Calculated properties

Ru at the Σ19 (116)[1$\bar{1}$0] symmetric tilt grain boundary in bcc Mo, solute coverage of one atom per 0.61 nm²; r2SCAN (remark: only its sign was checked against measurements); Rice-Wang change in the work of separation per solute atom (negative if embrittling) (solute at its most stable site on either fracture surface) 0.02 eV; change in the work of separation per area (solute at its most stable site on either fracture surface) 0.01 J/m²